Simulation summary

PET-OMAD-S (machine-learned potential) predicts that a sheet of SnSSe (in-plane strain: +2%, biaxial) (remark: without LO-TO splitting) has a top optical phonon of 309 cm⁻¹.

DFT-PBE gives a sheet of Sc$_2$SeTe$_2$ an electron affinity of 4.92 eV.

DFT-PBEsol predicts that Sn2SiGeO8 (Pmmm) has a mean electron mass of 0.23 electron masses.

DFT-PBE gives AlBAsSb (#160) a mean electron mass of 0.34 electron masses.

DFT-PBE gives K$_2$TaNbO$_6$ (#99) (under biaxial strain of -1% in the (001) plane) (remark: doubtful) a mean electron mass of 0.42 electron masses.

DFT-PBEsol gives cubic germanium telluride (under biaxial strain of -1.5% in the (001) plane) a density of 6.662 g/cm³, a mean distance to the nearest neighbour of 2.909 Å, a shortest distance from Ge to its first shell of neighbours of 2.909 Å, a longest distance from Ge to its first shell of neighbours of 2.952 Å and a strain normal to the (001) plane of -0.109 %. Experimentally, unstrained GeTe (halite, Fm-3m) has a density of 6.14 g/cm³.

SevenNet-0 (machine-learned potential) predicts that La$_3$Si$_2$ (#127) (under biaxial strain of -1% in the (110) plane) has an energy relative to the unstrained cell of 1.115 meV/atom and a mean in-plane stress, positive in tension of -0.652 GPa.

HSE06@PBE gives trigonal InGaAl2N4 (P3m1, #156) (uniaxial strain ∥ [1-100]: -1%) a computed smallest direct gap of 2.365 eV.

DFT-PBE gives AuCu2 (I4/mmm) (+1% uniaxial strain along [110], other dimensions held) a density of states within about 0.2 eV of the Fermi level of 0.305 states/eV per atom, a mean Fermi velocity of 10.39 10⁵ m/s, an energy relative to the unstrained cell of 0.870 meV/atom and a uniaxial stress, positive in tension of 1.871 GPa.

PET-OMat-S (machine-learned potential) gives PtAuSn2 (P-3m1) a volume of 22.2 Å³ per atom.

DFT (LDA) gives ordered HgSe$_{0.5}$Te$_{0.5}$ (#115) (uniaxially strained by -4.5% along [001]) a lowest optical phonon at the zone centre (negative if imaginary) of 15.43 cm⁻¹.

DFT-PBEsol predicts that K3Sb2Cl9 (P321) (+1.5% biaxial strain in the (0001) plane) has a hole mass (harmonic mean over directions) of 0.769 m_e, an energy relative to the unstrained cell of 0.263 meV/atom and a mean in-plane stress, positive in tension of 0.160 GPa.

HSE06@PBE predicts that PbSnO$_2$ (#11) has a computed smallest direct gap of 2.747 eV.

DFT-PBEsol predicts that TaCuCoAl (#99) has an energy of formation of -0.27 eV per atom.

PET-OMAD-S (machine-learned potential) gives SrPbTi$_2$O$_6$ (#121) (under biaxial strain of +4.5% in the (001) plane) a volume of 12.6 Å³ per atom.

DFT-PBE gives ordered Sc$_{0.5}$Al$_{0.5}$N (#156) a lowest optical phonon at the zone centre (negative if imaginary) of 82.37 cm⁻¹, a mean electronic relative permittivity of 5.762, a long-wavelength refractive index (mean over directions) of 2.401 and a birefringence (extraordinary less ordinary index) of -0.019.

PBE+D3(BJ) gives CuBiSCl$_2$ (#63) an energy of formation of -0.70 eV per atom.

DFT-PBE predicts that Ga$_5$AlN$_6$ (#157) (under biaxial strain of +0.75% in the (0001) plane) (remark: without LO-TO splitting) has a top optical phonon of 664 cm⁻¹.

DFT (LDA) predicts that 1T-nickel ditelluride (#164) has a density of states within about 0.2 eV of the Fermi level of 0.539 states/eV per atom and a mean Fermi velocity of 5.983 10⁵ m/s.

DFT (LDA) gives TiMoS3Se (P3m1) a volume of 18.0 Å³ per atom.

DFT-HSE06 gives half-Heusler HfNiSi (at p = 8 GPa) a computed band gap of 0.93 eV.

DFT-PBE predicts that ordered In$_{0.625}$Al$_{0.375}$N (#156) (+1.6% biaxial strain in (0001), no Poisson relaxation) has a computed smallest direct gap of 0.326 eV.

DFT-HSE06 gives SnHfO$_4$ (#65) a computed smallest direct gap of 3.778 eV.

DFT (LDA) predicts that Cd$_2$AsCl (#166) has a volume of 22.3 Å³ per atom.